First-principles data

[harmonic transition-state theory on optB88-vdW//rev-vdW-DF2] H–I bond cleavage in adsorbed HI on Ru(0001), leaving H* and I* (remark: the same calculation in rev-vdW-DF2 missed its lab check on barriers; the path may rise further; only an estimate, as no saddle converged): log10 k_fwd (s⁻¹) at 200 °C = 12.4, log10 k_fwd (s⁻¹) at 300 °C = 12.4, log10 k_fwd (s⁻¹) at 400 °C = 12.4, log10 of the backward rate constant in site⁻¹ s⁻¹ at 300 °C and unit coverages = -6.7, log10 of the reactive sticking coefficient at 300 °C = 0.0